Calculated properties

Compound & Space group & Functional & Mean atomic volume [A^3/atom] \\
\hline
orthorhombic Al2InY2 & Cmmm, #65 & DFT-r2SCAN & 23 \\
RbUOCl4 & C2/m & r2SCAN+rVV10 & 27 \\